DFT results

Within r2SCAN+U, the (110) surface of MnSiO3 (space group C2/c) (ending in O over Mn) is found to have a vertical relaxation of surface oxygen (negative towards the centre of the slab) of 0.01 angstrom. Within r2SCAN meta-GGA, a (210) slab of rock-salt RbF (space group No. 225) (terminated by half a layer of RbF over RbF) is found to have a vertical relaxation of surface fluorine (negative towards the centre of the slab) of -0.10 angstrom and a vertical relaxation of surface rubidium (negative towards the centre of the slab) of -0.03 angstrom. The (010) surface of BaVO2(SeO3)F (space group Pbca) (ending in F over Ba) was studied in r2SCAN meta-GGA, where its vertical relaxation of surface fluorine (negative towards the centre of the slab) equals -0.01 angstrom. A (310) slab of AgMn4O8 (space group No. 87) (terminated by O over 2 O) was studied in r2SCAN meta-GGA, where its vertical relaxation of surface oxygen (negative towards the centre of the slab) equals -0.01 angstrom. Within r2SCAN meta-GGA, a (011) slab of LaMg5Ir2 (space group No. 71) (terminated by half a layer of La over Mg) is found to have a vertical relaxation of surface lanthanum (negative towards the centre of the slab) of -0.38 angstrom. Within r2SCAN meta-GGA, the (001) surface of LaCuMnSe3 (space group P21/m) (ending in Se over MnSe) is found to have a vertical relaxation of surface selenium (negative towards the centre of the slab) of 0.06 angstrom. A (110) slab of Sc5Ag4Zn (space group No. 123) (terminated by Sc5Ag4Zn over Sc5Ag4Zn) was studied in r2SCAN meta-GGA, where its vertical relaxation of surface scandium (negative towards the centre of the slab) equals 0.00 angstrom, its vertical relaxation of surface silver (negative towards the centre of the slab) equals -0.18 angstrom and its vertical relaxation of surface zinc (negative towards the centre of the slab) equals -0.06 angstrom. Within r2SCAN+U, a (010) slab of CoCrF5 (space group No. 71) (terminated by F over CoCrF3) is found to have a vertical relaxation of surface fluorine (negative towards the centre of the slab) of -0.01 angstrom. Within r2SCAN meta-GGA, a (100) slab of Sc5In2Te2 (space group No. 64) (terminated by Te over 2 Sc) is found to have a vertical relaxation of surface tellurium (negative towards the centre of the slab) of 0.05 angstrom. Within r2SCAN meta-GGA, a (010) slab of Ag2Mg2SeO6 (space group No. 12) (terminated by AgMg over 2 O) is found to have a vertical relaxation of surface silver (negative towards the centre of the slab) of -0.09 angstrom and a vertical relaxation of surface magnesium (negative towards the centre of the slab) of -0.17 angstrom. Within r2SCAN+rVV10, the (001) surface of C8H10K4O13 (space group C2) (ending in H over KO2) is found to have a vertical relaxation of surface hydrogen (negative towards the centre of the slab) of 0.04 angstrom. A (01-12) slab of Ba4O3 (space group No. 166) (terminated by half a layer of O over Ba) was studied in r2SCAN+rVV10, where its vertical relaxation of surface oxygen (negative towards the centre of the slab) equals -1.51 angstrom. Within r2SCAN meta-GGA, a (01-1) slab of Ni8GeSi7 (space group No. 2) (terminated by Si over Ni, Si and Ni) is found to have a vertical relaxation of surface silicon (negative towards the centre of the slab) of -0.24 angstrom. The (0001) surface of rhombohedral BaBiO3 (space group R-3) (ending in half a plane of Bi over BaO3) was studied in r2SCAN meta-GGA, where its vertical relaxation of surface bismuth (negative towards the centre of the slab) equals -0.19 angstrom. Within r2SCAN meta-GGA, a (100) slab of YPd5As (space group No. 123) (terminated by half a layer of YPd2 over Pd3As) is found to have a vertical relaxation of surface yttrium (negative towards the centre of the slab) of -0.05 angstrom and a vertical relaxation of surface palladium (negative towards the centre of the slab) of -0.16 angstrom. A (100) slab of BaSrSnSe4 (space group No. 40) (terminated by half a layer of Ba over Se) was studied in r2SCAN+rVV10, where its vertical relaxation of surface barium (negative towards the centre of the slab) equals -0.32 angstrom. Within r2SCAN meta-GGA, the (100) surface of CaTaO2N (space group Pmc21) (ending in half a plane of CaO over O) is found to have a vertical relaxation of surface calcium (negative towards the centre of the slab) of -0.10 angstrom and a vertical relaxation of surface oxygen (negative towards the centre of the slab) of -0.05 angstrom. The (100) surface of V2C (space group Pnma) (ending in V over C) was studied in r2SCAN meta-GGA, where its vertical relaxation of surface vanadium (negative towards the centre of the slab) equals -0.20 angstrom. The (110) surface of NiSi2 (space group Fm-3m) (ending in NiSi2 over NiSi2) was studied in r2SCAN meta-GGA, where its vertical relaxation of surface nickel (negative towards the centre of the slab) equals -0.04 angstrom and its vertical relaxation of surface silicon (negative towards the centre of the slab) equals 0.01 angstrom. Within r2SCAN meta-GGA, a (112) slab of beta-In2S3 (terminated by half a layer of InS2 over InS2 and S) is found to have a vertical relaxation of surface indium (negative towards the centre of the slab) of -0.34 angstrom. A (10-10) slab of hexagonal Mg3BN3 (terminated by Mg2N over Mg2B2N4) was studied in r2SCAN meta-GGA, where its vertical relaxation of surface magnesium (negative towards the centre of the slab) equals -0.14 angstrom and its vertical relaxation of surface nitrogen (negative towards the centre of the slab) equals -0.12 angstrom. The (110) surface of Ca3In2P4 (space group Pnnm) (ending in P over In, Ca and P) was studied in r2SCAN meta-GGA, where its vertical relaxation of surface phosphorus (negative towards the centre of the slab) equals -0.20 angstrom. Within r2SCAN meta-GGA, a (201) slab of BaAu3Ge (space group No. 129) (terminated by Ge over Au) is found to have a vertical relaxation of surface germanium (negative towards the centre of the slab) of -0.04 angstrom. Within r2SCAN meta-GGA, a (100) slab of Ba4B2ON4 (space group No. 64) (terminated by Ba over BN2) is found to have a vertical relaxation of surface barium (negative towards the centre of the slab) of -0.12 angstrom.